{"compound": "BaHSeI", "space_group": "P63mc", "system": "at the lattice parameters of BaHSI", "method": "DD-PBE0", "computed smallest direct gap [eV]": 5.147}
{"compound": "BeZnSi2As4", "space_group": "I-42m", "method": "DFT (PBEsol)", "computed smallest direct gap [eV]": 0.614}
{"compound": "Si2Ge3", "space_group": "R3m", "method": "hybrid DFT (HSE06)", "computed smallest direct gap [eV]": 1.484}
{"compound": "CaMgMo2N6", "space_group": "P1", "system": "+2% (010) biaxial strain, out-of-plane dimension fixed", "method": "SCAN", "computed smallest direct gap [eV]": 0.533}
{"compound": "C4H8N2O2Te", "space_group": "P-1", "method": "HISS+SOC", "computed smallest direct gap [eV]": 3.333}
{"compound": "AgNaIn2S4", "space_group": "I-42m", "method": "MN15", "computed smallest direct gap [eV]": 3.360}
{"compound": "CN", "space_group": "Pnnm", "system": "external pressure of 8 GPa", "method": "HSE12s", "computed smallest direct gap [eV]": 6.513, "hole mass (harmonic mean over directions) [m_e]": 0.613}
{"compound": "Pb4Mg2Se3Te3", "space_group": "Cm", "system": "external pressure of 1.5 GPa", "method": "DFT (PBEsol)", "computed smallest direct gap [eV]": 0.614}
{"compound": "zirconium germanate", "space_group": "P4/nbm", "system": "+2% (001) biaxial strain, out-of-plane dimension fixed", "method": "DSH", "computed smallest direct gap [eV]": 6.302}
{"compound": "HfZrTi2O8", "space_group": "Cm", "system": "-2.4% (001) biaxial strain, out-of-plane dimension fixed", "method": "DFT (r2SCAN)", "computed smallest direct gap [eV]": 3.574}
{"compound": "Ag2HgSiS4", "space_group": "Pmn21", "method": "hybrid DFT (HSE06)", "computed smallest direct gap [eV]": 1.729, "median energy of the optical transitions [eV]": 6.797}
{"compound": "PbZn3S2Se2", "space_group": "Pmm2", "method": "hybrid DFT (HSE06)", "computed smallest direct gap [eV]": 2.266}
{"compound": "PdSiS", "space_group": "Pca21", "method": "hybrid DFT (HSE06)", "computed smallest direct gap [eV]": 1.379, "hole mass (harmonic mean over directions) [m_e]": 0.384}
{"compound": "zinc oxide", "space_group": "P3m1", "system": "uniaxial [11-20] strain of +2.4%, laterally clamped", "method": "DFT (PBEsol)", "computed smallest direct gap [eV]": 0.560, "experimental value": "unstrained ZnO (P63mc): band gap 3.3 eV (298 K)"}
{"compound": "C6H12N4O8Ge", "space_group": "P-1", "method": "TPSSh", "computed smallest direct gap [eV]": 4.157}
{"compound": "mercury(II) molybdate", "space_group": "C2/c", "system": "at the lattice parameters of MnMoO4", "method": "r2SCAN+rVV10", "computed smallest direct gap [eV]": 1.912}